Simulation summary

[DFT-r2SCAN] Rb4Ac3PuO8 (No. 166): mean atomic volume = 21 Å³ per atom
[DFT-r2SCAN] Ba2CaLa (No. 99): minimum Ca–La interatomic distance = 3.73 angstrom, minimum Ba–La interatomic distance = 4.07 angstrom, minimum Ba–Ca interatomic distance = 4.10 angstrom